Computed values

formula; space group; case; method; energy relative to the unstrained cell [meV/atom]; mean in-plane stress, positive in tension [GPa]
Cu5Ni5La2; #38; (001) plane strained biaxially by -4.5%, remaining dimensions unchanged; PET-OMat-S (machine-learned potential); 57.18; -15.54